Q: What does HSE06 hybrid DFT give for C4N6 (space group Cmce, No. 64)?
A: The magnetization M is 0.00 Bohr magnetons per atom.

Q: What does DFT (PBEsol) give for O4PbZr (space group P2/c, No. 13)?
A: The magnetization M is 0.00 Bohr magnetons per atom.

Task: estimate the r²SCAN+rVV10 result for ordered AlSb0.5As0.5 (space group I-42d, No. 122).
Answer: magnetization M 0.00 Bohr magnetons per atom

Q: What does r2SCAN meta-GGA give for PbBiO2I (space group I4mm)?
A: The magnetization M is 0.00 Bohr magnetons per atom.

Q: What does r2SCAN meta-GGA give for LaNbO6Sr2 (space group P21/c, No. 14)?
A: The magnetization M is 0.00 Bohr magnetons per atom.

Q: What does r2SCAN meta-GGA give for LaOsSi2Y2 (space group Pnma, No. 62)?
A: The magnetization M is 0.00 Bohr magnetons per atom.

Task: estimate the r²SCAN+rVV10 result for TbS2 (terbium disulfide) (space group P21/c, No. 14) (remark: 4f moments left out).
Answer: magnetization M 0.00 Bohr magnetons per atom

Task: estimate the r²SCAN+rVV10 result for Cu2HgSe4Si (space group I-42m, No. 121).
Answer: magnetization M 0.00 Bohr magnetons per atom

Q: What does r²SCAN+rVV10 give for Cu2RhZr (space group Pmmn, No. 59)?
A: The magnetization M is 0.00 Bohr magnetons per atom.

Q: What does r2SCAN meta-GGA give for molybdenum borosilicide (T2)?
A: The magnetization M is 0.00 Bohr magnetons per atom.

Q: What does HSE06 hybrid DFT give for Al2Mo3O12 (space group Pbcn)?
A: The magnetization M is 0.00 Bohr magnetons per atom.

Task: estimate the r²SCAN+rVV10 result for MgB2O4 (magnesium metaborate) (space group Pbcn, No. 60).
Answer: magnetization M 0.00 Bohr magnetons per atom

Q: What does r²SCAN+rVV10 give for ZnSiAs2 (zinc silicon diarsenide) (space group P-4m2, No. 115)?
A: The magnetization M is 0.00 Bohr magnetons per atom.

Q: What does HSE06+D3 give for Si2Te (space group Cmcm, No. 63)?
A: The magnetization M is 0.00 Bohr magnetons per atom.

Task: estimate the HSE06 hybrid DFT result for ordered Mg0.25Hg0.5Cd0.25Te (space group I-42m, No. 121).
Answer: magnetization M 0.00 Bohr magnetons per atom

Q: What does optB86b-vdW give for Pd2Se3 (space group Pmmn, No. 59)?
A: The magnetization M is 0.00 Bohr magnetons per atom.